Computed values

fcc La (Fm-3m), -1% biaxial strain in the (001) plane
functional: GGA-PBEsol
density of states within about 0.2 eV of the Fermi level: 1.754 states/eV per atom
mean Fermi velocity: 4.761 10⁵ m/s
Drude plasma energy (mean over directions): 6.188 eV
Drude plasma energy (in the basal plane): 6.193 eV
Drude plasma energy (along c): 6.180 eV
resistivity times mean free path, ρλ (mean over directions): 6.789 10⁻¹⁶ Ω m²